DFT results

optB88-vdW//r²SCAN+rVV10 run on W(110) (clean surface), reaction SiH(NMe2)3 → Si(NMe2)3* + H* (SiH(NMe2)3 = tris(dimethylamino)silane) at a full inhibitor layer of aniline (bound by aniline → C6H6N* + ½ H2; 2.0 per nm²), 1.48 nm² cell (remark: not checked against measurements; its electronic state is in doubt) finished: Ea from the adsorbed state = 0.76 eV
HSE06-D3(BJ)//r²SCAN+rVV10 run on methylated a-SiO2 slab modeling SiOCH, bearing 2.8 Si-CH3 groups and 1.4 OH groups per nm², reaction CF3C2H4SH → C3H4F3S* + H* (by S-H scission, opening one of the surface's Si-O bonds), 1.45 nm² cell (remark: r2SCAN+rVV10 missed its lab check on barriers; one patch of a glass that a learned potential made; the slab may have a lower form) finished: Ea from the adsorbed state = 1.48 eV, saddle-point energy relative to the isolated reactants = 0.74 eV
optB88-vdW//r²SCAN+rVV10 run on Mo(110) (clean surface), reaction C7H5O* + H2 → benzaldehyde + H* at a full inhibitor layer of benzaldehyde (bound by benzaldehyde → C7H5O* + ½ H2; 2.0 per nm²), 1.54 nm² cell (remark: r2SCAN+rVV10 missed its lab check on layers' densities and losses; a barrierless path may exist; the saddle covers only part of the step; the saddle may be that of another motion; the top comes before the co-reactant splits) finished: Ea from the adsorbed state = 0.14 eV, saddle-point energy relative to the isolated reactants = -0.02 eV, largest local barrier along the path, from an on-path minimum = 0.85 eV
PBE0-D3(BJ) on r²SCAN+rVV10 geometries run on hydrogenated amorphous silicon, with 10% H (modelled as H12Si108), reaction Si-H + H2O → Si-OH + H2 of one molecule with one Si-H bond, at one 1.49 Å bond picked as typical, with the attacked Si bonded to H at 1.49, H at 1.49, Si at 2.34 and Si at 2.36 Å, and the leaving H to 1 Si (remark: barely checked against measurements; a learned potential made the glass; probably about 0.2 eV too low, to judge by coupled cluster on molecules) finished: reaction barrier measured from the molecule's most stable state beside the bond = 1.06 eV
r²SCAN+rVV10 run on Ru(0001) (clean surface), reaction Ti(NMe2)4 → C8H23N4Ti* + H* (by C-H scission; Ti(NMe2)4 = tetrakis(dimethylamido)titanium), 1.01 nm² cell (remark: this method missed its lab check on barriers; crowded by its periodic images) finished: Ea from the adsorbed state = 0.39 eV, saddle-point energy relative to the isolated reactants = -3.35 eV
rev-vdW-DF2//r²SCAN+rVV10 run on 2×1-reconstructed clean Si(001), reaction SiHCl3(g) → SiCl3* + H* (dissociative adsorption) at neighbouring atoms of two dimers in one row (bare Ge and bare Ge), 2.36 nm² cell (remark: r2SCAN+rVV10 missed its lab check on barriers; a state with two lone dangling bonds may have a lower, spin-polarized form) finished: activation barrier from the adsorbed state = 0.46 eV, energy of the transition state above the separated reactants = 0.04 eV, activation energy for the back reaction = 1.32 eV, overall barrier height, largest energy difference between any state and a later, higher one = 0.46 eV
RPBE//r²SCAN+rVV10 run on β-Si3N4 (0001) surface with NH2 and NH densities of 6.0 and 6.0 nm⁻², respectively, reaction N-H* + ZrCp(NMe2)3 → N-Zr(C5H5)(NMe2)2* + HNMe2 (first ligand exchange), 1.50 nm² cell (remark: r2SCAN+rVV10 missed its lab check on barriers) finished: activation barrier from the adsorbed state = 1.95 eV, energy of the transition state above the separated reactants = 2.45 eV, reverse activation energy from the adsorbed products = 0.12 eV
RPBE//r²SCAN+rVV10 run on bare Pt(111), reaction HfI4 → HfI3* + I*, 1.07 nm² cell (remark: r2SCAN+rVV10 missed its lab check on barriers; its electronic state is in doubt) finished: Ea from the adsorbed state = 0.09 eV, saddle-point energy relative to the isolated reactants = -1.28 eV
HSE06-D3(BJ)//r²SCAN+rVV10 run on clean, stepped (001) surface of silicon (2×1, SB steps, rebonded edge), reaction SiHCl3(g) → SiCl3* + H* (dissociative adsorption) at the two atoms of the upper terrace's last dimer (bare Si and bare Si), 4.73 nm² cell (remark: r2SCAN+rVV10 missed its lab check on barriers; the steps were kept buckled, though a level form with spins is lower in some methods) finished: activation barrier from the adsorbed state = 0.45 eV, energy of the transition state above the separated reactants = -0.17 eV, activation energy for the back reaction = 2.35 eV, overall barrier height, largest energy difference between any state and a later, higher one = 0.45 eV
r²SCAN+rVV10 run on bare TiN(100), reaction SiMe2(NMe2)2 → C6H17N2Si* + H* (by C-H scission, on the surface's metal atoms; SiMe2(NMe2)2 = bis(dimethylamino)dimethylsilane), 1.16 nm² cell (remark: this method missed its lab check on barriers) finished: Ea from the adsorbed state = 1.57 eV, saddle-point energy relative to the isolated reactants = 0.14 eV
HSE06-D3(BJ)//r²SCAN+rVV10 run on H-terminated Ge(110), reaction Si3H8(g) + H* → SiH3* + Si2H6(g) (exchange with a surface group; the two bonds swap partners) at a surface Ge atom, 1.36 nm² cell (remark: not checked against measurements; a lower path may exist) finished: activation barrier from the adsorbed state = 2.16 eV, energy of the transition state above the separated reactants = 1.64 eV, reverse activation energy from the adsorbed products = 2.40 eV, overall energy barrier including desorption (largest rise from any state to a later one) = 2.16 eV
r²SCAN+rVV10 run on a-Al2O3 with a surface OH coverage of 7.2 per nm², reaction AsH3 → AsH2* + H* (with the H going to the surface's O), 1.11 nm² cell (remark: this method missed its lab check on barriers; a lower path may exist; one patch of a glass that a learned potential made; the slab has a lower form) finished: Ea from the adsorbed state = 1.29 eV, saddle-point energy relative to the isolated reactants = 0.88 eV
r²SCAN+rVV10 run on a-HfO2 with a surface OH coverage of 6.7 per nm², reaction O-H* + InMe3 → O-InMe2* + CH4 (InMe3 = trimethylindium), 1.19 nm² cell (remark: this method missed its lab check on barriers; one patch of a glass that a learned potential made) finished: Ea from the adsorbed state = 0.43 eV, saddle-point energy relative to the isolated reactants = -0.82 eV
r²SCAN+rVV10 run on hydroxylated bixbyite In2O3(111), with 3.4 bridging OH per nm², reaction O-H* + Sn(iPr)(NMe2)3 → O-Sn(iPr)(NMe2)2* + HNMe2 (first ligand exchange), 1.78 nm² cell (remark: this method missed its lab check on barriers) finished: activation barrier from the adsorbed state = 0.04 eV, energy of the transition state above the separated reactants = -1.76 eV, reverse activation energy from the adsorbed products = 0.03 eV, overall energy barrier including desorption (largest rise from any state to a later one) = 0.90 eV
RPBE//r²SCAN+rVV10 run on H-covered GaN(0001), reaction SiH4(g) + H* → SiH3* + H2(g) (exchange with a surface group; the molecule's Si atom gives one of its own H atoms to the leaving group, and takes the surface's) at a surface Ga atom, H on three top atoms in four, 1.05 nm² cell (remark: not checked against measurements; the saddle covers only part of the step) finished: activation barrier from the adsorbed state = 1.11 eV, energy of the transition state above the separated reactants = 1.09 eV, reverse activation energy from the adsorbed products = 0.90 eV
r²SCAN+rVV10 run on amorphous Si2N2O surface model with NH2, OH and NH groups at respective areal densities of 1.7, 3.4 and 3.4 nm⁻², reaction N-H* + PH3 → N-PH2* + H2, 1.18 nm² cell (remark: this method missed its lab check on barriers; its edge-sharing tetrahedra may be unusually reactive; one patch of a glass that a learned potential made; the slab has a lower form) finished: Ea from the adsorbed state = 2.38 eV, saddle-point energy relative to the isolated reactants = 2.04 eV
RPBE//r²SCAN+rVV10 run on clean InP (110) facet, reaction Be (adatom) + In (top layer) → Be (top layer) + In (adatom) (an adatom's exchange into the top layer), 1.47 nm² cell (remark: not checked against measurements) finished: forward activation energy = 0.30 eV, activation energy for the back reaction = 1.74 eV
HSE06-D3(BJ)//r²SCAN+rVV10 run on CaF2(111), ligand transfer F* + BCl3 → Cl* + BFCl2, which hands Cl to a top Ca atom (originally bonded to 7 F), 1.52 nm² cell (remark: r2SCAN+rVV10 missed its lab check on barriers; a lower path may exist; the saddle may be that of another motion) finished: intrinsic activation energy (relative to the adsorbed reactant) = 0.31 eV, ΔETS (relative to the separated reactants) = -1.15 eV, reverse activation energy from the adsorbed products = 0.07 eV, overall barrier including desorption (largest rise from any state to a later one) = 0.59 eV
RPBE//r²SCAN+rVV10 run on clean aluminum (111) surface, reaction RuCp2 → Ru(C5H5)* + C5H5* (dissociative adsorption), 1.10 nm² cell (remark: r2SCAN+rVV10 missed its lab check on barriers; a higher saddle may lie on the way) finished: activation barrier from the adsorbed state = 1.80 eV, energy of the transition state above the separated reactants = 1.97 eV, activation energy for the back reaction = 1.93 eV, overall barrier height, largest energy difference between any state and a later, higher one = 1.97 eV
RPBE//r²SCAN+rVV10 run on otherwise H-covered Si(001)-2×1, with one P atom just under the site, reaction Ge2H6(g) → GeH3* + GeH3* (dissociative adsorption) at the two atoms of one dimer (bare Si and bare Si), 2.36 nm² cell (remark: r2SCAN+rVV10 missed its lab check on barriers; a lower path may exist) finished: activation barrier from the adsorbed state = 0.57 eV, energy of the transition state above the separated reactants = 0.92 eV, activation energy for the back reaction = 1.82 eV, overall barrier height, largest energy difference between any state and a later, higher one = 0.92 eV
rev-vdW-DF2//r²SCAN+rVV10 run on AlN(10-10) surface terminated by one NH2 per top-layer Al and one H per top-layer N, reaction N-AlEt2* + NH3 + NH3 → N-AlEt(NH2)* + C2H6 + NH3 (co-reactant's ligand exchange; following N-H* + AlEt3 → N-AlEt2* + C2H6; the grafted Al is bonded to one N and one NH2 of the surface), 0.93 nm² cell (remark: r2SCAN+rVV10 missed its lab check on barriers; a higher saddle may lie on the way; a lower path may exist) finished: activation barrier from the adsorbed state = 1.69 eV, energy of the transition state above the separated reactants = 0.90 eV, reverse activation energy from the adsorbed products = 2.37 eV
r²SCAN+rVV10 run on clean (110) GaP, reaction AsH3(g) → AsH2* + H* (dissociative adsorption; AsH2 goes to the Ga atom and H to the P atom) at two bonded surface atoms (bare Ga and bare P), 1.25 nm² cell (remark: this method missed its lab check on barriers) finished: Ea (from the adsorbed state) = 1.08 eV, ΔETS (vs. separated reactants) = 0.36 eV, backward energy barrier = 1.39 eV
HSE06-D3(BJ)//r²SCAN+rVV10 run on otherwise clean In0.25Ga0.75N(10-10) surface, reaction CH3* + H* → CH4(g) (recombinative desorption) at two bonded surface atoms (Ga-CH3 and N-H), 1.39 nm² cell (remark: r2SCAN+rVV10 missed its lab check on barriers; one random arrangement of the alloy) finished: forward activation energy = 2.41 eV, reverse activation energy from the adsorbed products = 1.02 eV
r²SCAN+rVV10 run on β-Ga2O3(010) slab with a fluorinated surface holding 11.6 F per nm², ligand transfer F* + GeCl4 → Cl* + GeFCl3, which hands Cl to a top Ga atom (originally bonded to 3 F and 2 O), 1.37 nm² cell (remark: this method missed its lab check on barriers; the surface is metastable, as it has a lower form) finished: intrinsic activation energy (relative to the adsorbed reactant) = 0.53 eV, ΔETS (relative to the separated reactants) = -0.36 eV, reverse activation energy from the adsorbed products = 0.24 eV
rev-vdW-DF2//r²SCAN+rVV10 run on bare Cu(111), reaction thiophene → C4H3S* + H* (by C-H scission), 0.88 nm² cell (remark: r2SCAN+rVV10 missed its lab check on barriers) finished: Ea from the adsorbed state = 1.35 eV, saddle-point energy relative to the isolated reactants = 0.76 eV
ωB97M-V//r²SCAN+rVV10 run on 4H-SiC(11-20) covered with H, reaction H* + H* → H2(g) (recombinative desorption) at two bonded surface atoms (Si-H and C-H), 1.07 nm² cell (remark: r2SCAN+rVV10 missed its lab check on barriers) finished: forward activation energy = 3.70 eV, reverse activation energy from the adsorbed products = 0.65 eV
HSE06-D3(BJ)//r²SCAN+rVV10 run on hydroxylated (001) surface of anatase TiO2, bearing 4.7 terminal OH groups per square nanometre, reaction O-Ti(OiPr)3* + H2O → O-Ti(OH)(OiPr)2* + iPrOH (co-reactant's ligand exchange; following O-H* + Ti(OiPr)4 → O-Ti(OiPr)3* + iPrOH; the grafted Ti is bonded to one O and one OH of the surface), 1.28 nm² cell (remark: r2SCAN+rVV10 missed its lab check on barriers; a higher saddle may lie on the way; a lower path may exist; other bonds change too; the saddle covers only a later part of the step) finished: activation barrier from the adsorbed state = 0.58 eV, energy of the transition state above the separated reactants = -0.01 eV, reverse activation energy from the adsorbed products = 0.06 eV, overall energy barrier including desorption (largest rise from any state to a later one) = 0.96 eV
PBE0-D3(BJ) on r²SCAN+rVV10 geometries run on amorphous hydrogenated carbon (a-C:H) containing 36 at.% hydrogen (C96H54 model), reaction C=C + H2O → C(OH)-CH of one molecule with one C=C bond, at the bond with the lowest transition state found (remark: barely checked against measurements; the glass is a bond-switching model; probably about 0.2 eV too low, to judge by coupled cluster on molecules) finished: reaction barrier measured from the molecule's most stable state beside the bond = 2.00 eV